With r2SCAN, we obtain for V12Fe3Ni (space group Pmmm) a bulk resistivity times mean free path along the axis where the product is largest of 14.6 ×10⁻¹⁶ Ω m² and a spin polarization of the current of 8 %. Calculations on C20H20N2O8 (space group P-1) with r2SCAN+rVV10 yield a CBM effective mass of 3.60 m₀. Calculations on neodymium orthoborate (NdBO3) (space group Pnma) with r2SCAN shifted to the HSE06 gap (remark: 4f levels left out) yield a direct optical absorption onset E_onset at 1 μm⁻¹ of 6.60 eV, a computed onset energy in excess of the band gap Eg of 0.22 eV, a direct optical absorption onset E_onset at 10 μm⁻¹ of 7.52 eV, a coefficient of direct absorption for 589 nm light of 0.00 per μm and a η_max of an ideal 0.5 μm thick solar cell (direct transitions only) of 0.0 %. With r2SCAN+U, we obtain for TiMnLiF6 (space group P321) an occupation n_3d per Mn atom of 5.1, a band center ε_3d − E_VBM of occupied Mn states of -3.07 eV, an occupation n_3d per Ti atom of 1.9, a band center ε_3d − E_VBM of occupied Ti states of -3.52 eV, an occupation n_2p per F atom of 5.7 and a band center ε_2p − E_VBM of occupied F states of -5.78 eV.